orthorhombic FeSO4 in Pnma, no. 62 / r2SCAN+U / formation energy from the elements -1.64 eV atom⁻¹; vs observed: FeSO4 (phase not stated): formation enthalpy = -220.5 kcal/mol, or -1.594 eV/atom (298 K)